First-principles data

DFT-HSE06 gives defect complex of N_O and F near the interface of amorphous SiO2 on amorphous InGaZnO4 (6.5 Å into the a-InGaZnO4 from interface 1) (remark: one site in one model; the glass itself may hold the carrier; includes a wider rearrangement of the stack; an unsure charge correction; its depth differs with its charge; this method missed its lab check) a transition level above valence band of amorphous InGaZnO4 (+3/-2) of 2.28 eV. ωB97M-V//r²SCAN+rVV10 gives the reaction YCl3(py)* + pyridine(g) → YCl3(py)2* (py = pyridine) at a top Y atom (originally bonded to 5 O) on bare bixbyite-type Y2O3(111) (1.94 nm² slab cell) (remark: not checked against measurements; a state may be metastable) a reaction energy of the ligand's uptake of -0.68 eV. DD-r²SCAN predicts that F on N's site next to Mg on Ga's site in wurtzite GaN (space group P63mc) (in its lowest form at each charge) (remark: not checked against measurements) has a lowest principal value of the elastic dipole (positive if it expands the crystal) (charge +1, Fermi level at the valence band top) of 6.3 eV, a middle principal value of the elastic dipole (positive if it expands the crystal) (charge +1, Fermi level at the valence band top) of 9.7 eV and a highest principal value of the elastic dipole (positive if it expands the crystal) (charge +1, Fermi level at the valence band top) of 11.0 eV. DFT-r2SCAN gives an O atom (bonded to 3 In and 1 Ga; 3.99 Å from the defect) at an O vacancy holding two H (charge 0; as two H on metals; the missing O was bonded to 3 Ga; nearest metals Ga at 1.9 Å, Ga at 2.3 Å, Ga at 2.4 Å, Ga at 2.9 Å and Ga at 3.0 Å) in a-InGaO (In:Ga = 1:2) (remark: not checked against measurements; a learned potential made the glass; with the core hole its sign may differ) an initial-state O 1s binding-energy shift (relative to its element's mean in the defect-free film) of -0.06 eV and an initial-state O 1s binding-energy shift (relative to the same atom without the defect) of -0.13 eV.